Computed values

Formula	Space group	Case	Theory	Remark	Result	expt.
MgNiO3	Pnma	(001) surface, 4.9 Å film	PBEsol	-	ionization energy 6.0 eV	-
CsSnFBr2	P21/m	(010) surface, 13.1 Å film	HSE06	doubtful: the cells may differ in a second way, such as a distortion that only some of them made, so their differences needn't come from the stated change	electron affinity 2.0 eV	-
TiNbAu8	P4/m	-	PBEsol	-	net moment 0.1 μB/atom	-
Fe5Co2Pd2Ni	P4/mmm	Mn substituting for Fe (next to 4 Co, 4 Fe and 4 Pd), 20% Mn	PBEsol+DMFT	-	largest lasting moment of a d shell in the paramagnet 3.649 μB; largest instantaneous moment of a d shell 3.787 μB	-
Au8Cu4Bi	C2/m	Ni substituting for Au (14-fold site), 1 in 16	r2SCAN	-	lattice constant a 10.47 Å; lattice constant b 9.070 Å; lattice constant c 5.264 Å; mean distance from the doped site to its 14 nearest neighbours 2.923 Å; change in volume per atom -1.056 %	-
RhCoP	P4/nmm, #129	-	SOGGA	-	density of states within about 0.4 eV of the Fermi level 0.870 states/eV per atom	-
Ni<sub>2</sub>Ga<sub>2</sub>Al	-	(11-20) film, ~8 Å thick, indexed on the ordered crystal's axes, outermost Al replaced by Sn	HSE06	-	calculated band gap 0.0 eV	-
PbO2	Pnnm	-	HSE06	-	calculated widest gap near the Fermi level 0.406 eV; calculated gap between filled and empty levels 0.406 eV	PbO2 (β, P42/mnm): optical gap = 1.7 eV